Simulation summary

clean Si-Co-Si trilayer-terminated CoSi$_2$(111), Si atom (in C4H12NSi; bonded to 2 H and N, and to Co of the surface) of reacted SiH3(NEt2) (split into C4H12NSi (on Co and Si) and H (on Co and Si)), coverage 0.91 × 10¹⁴ cm⁻² by RPBE ΔSCF on r²SCAN+rVV10 geometries (remark: not checked against measurements; other products may be lower) => core-level Si 2p3/2 binding-energy shift (relative to Si bonded to 3 H and N in gaseous SiH3(NEt2), after adding the adsorbate-free surface's work function) -1.25 eV
dehydrated a-SiO$_2$ (strained, exposed Si sites, 1.4 free OH nm⁻²), Si atom (bonded to 3 C and N) of intact adsorbed SiMe3(NMe2), coverage 0.69 × 10¹⁴ cm⁻² by r²SCAN ΔSCF on r²SCAN+rVV10 geometries (remark: not checked against measurements; one small patch, and a learned potential made the glass; the surface is metastable, as it has a lower form) => Si 2p3/2 binding energy minus that of Si coordinated by one N and 3 C in gas-phase N-(trimethylsilyl)dimethylamine 1.24 eV, initial-state part of the Si 2p3/2 shift (relative to Si bonded to N and 3 C in gaseous SiMe3(NMe2)) 1.94 eV, final-state (screening) part of the Si 2p3/2 shift (relative to Si bonded to N and 3 C in gaseous SiMe3(NMe2)) -0.70 eV
amino-functionalized (001) facet of monoclinic-phase HfO$_2$, carrying 3.8 NH$_2$ bridges and 3.8 OH bridges per nm², Si atom (in C3H9Si; bonded to 3 C, and to N of the surface) of reacted SiMe3Cl (split into C3H9Si (on N) and Cl (on Hf)), coverage 0.95 × 10¹⁴ cm⁻² by HSE06 ΔSCF on r²SCAN+rVV10 geometries (remark: not checked against measurements; the surface is metastable, as it has a lower form; other products may be lower) => ΔBE(Si 2p3/2) vs. Si bonded to 3 C and 1 Cl in Me3SiCl(g) -1.40 eV
NH$_2$/NH-terminated β-Si$_3$N$_4$(0001) with 6.0 NH$_2$ nm⁻² and 6.0 NH nm⁻², Si atom (in C2H6ClSi; bonded to 2 C and Cl, and to N of the surface) of the adsorbed product of the step N-H* + SiMe3Cl → N-SiMe2Cl* + CH4, coverage 0.67 × 10¹⁴ cm⁻² by HSE06 ΔSCF on r²SCAN+rVV10 geometries (remark: not checked against measurements; the product may have lower forms) => ΔBE(Si 2p3/2) vs. Si bonded to 3 C and 1 Cl in Me3SiCl(g) -1.42 eV